DFT results

- CsRbH4P2O8 (Pm): r²SCAN+D4 (remark: doubtful: the cell and its end members may not have kept one structure) alloy formation enthalpy from the P21/m parent compounds RbH2PO4 and CsH2PO4 2.711 meV per atom